Calculated properties

According to DFT-LDA, Ni substituting for N in CN (space group Pnnm) (1 in 24) has a theoretical energy of the lowest unoccupied state relative to the highest occupied state of 0.614 eV.